DFT results

* B<sub>7</sub>N<sub>4</sub>P<sub>3</sub> [Imm2, orthorhombic], silicon atom occupying a boron lattice site (site 5 of 7), 7.14% Si doping: DFT (r2SCAN) calculated widest DOS gap near the Fermi level E<sub>F</sub> 0.596 eV, calculated ε(lowest unoccupied) − ε(highest occupied) 0.000 eV
* SrLa<sub>2</sub>S<sub>2</sub>F<sub>4</sub> [I4/mmm, tetragonal], bismuth atom occupying a sulfur lattice site, 1/8 substitution: DFT-PBEsol (remark: doubtful) calculated widest DOS gap near the Fermi level E<sub>F</sub> 0.757 eV